Calculated properties

MACE-MPA-0+D3(BJ) (machine-learned potential) predicts that MgAg2SiS4 in I-42m has a softest optical mode frequency at q = 0 (negative if unstable) of 41.29 1/cm. DFT (r2SCAN) predicts that Co substituting for Fe in ScFeSi in P4/nmm (1 in 8) has a DOS near EF (about ±0.4 eV) of 0.666 states/eV per atom. rVV10 gives a two-dimensional structure of ZrSHBr in R3m (4 layers thick) (remark: doubtful) an E_vac − EF of 6.8 eV. TM predicts that a Mn atom occupying a Sb lattice site (Mn_Sb) (6-fold site) in Sb4Te3 in R-3m (substituted fraction x = 1/28) (remark: doubtful: it includes the strain energy of another functional's geometry) has a substitutional energy of -0.2 eV. DFT (PBEsol) gives a neutral vacant Se site (Va_Se) in BaTeSe2 in C2/c (32-atom simulation cell, with respect to the elemental phases) an E_form of 0.8 eV. PBEsol+DMFT gives the (100) Co2NiAl surface in I-4m2 (t_film = 5.4 Å) a calculated Eg of 0.0 eV. MGGAC predicts that a (110)-cut slab of Ti3V (approximately 11 Å thick) (remark: doubtful: the average over energy may be far from the value at the Fermi level itself, and can even change the other way) has a DOS near EF (about ±0.2 eV) of 1.170 states/eV per atom. hybrid DFT (HSE06) predicts that the (001) surface of Pb3S2Br2 in C2/m (7.6 Å film) has a calculated Eg of 2.4 eV. TASK gives CsO3 in P21/c a DOS near EF (about ±0.4 eV) of 0.672 states/eV per atom. DSH predicts that In3Ga3Al2P8 in Pm has a calculated widest band gap in the vicinity of the Fermi level of 2.065 eV and a calculated E_gap (HOMO-LUMO) of 2.065 eV. DFT (LDA) predicts that Cs2U2HfTiTe10 in P2/m (remark: doubtful: it includes the strain energy of another functional's geometry) has a ΔE_mix vs. Pmma CsUTiTe5 and Pmma CsUHfTe5 of 0.642 meV/atom. HSE12s predicts that the (110) surface of Rh5Pd in P4/mmm (7.6 Å film) has a DOS near EF (about ±0.2 eV) of 1.280 states/eV per atom.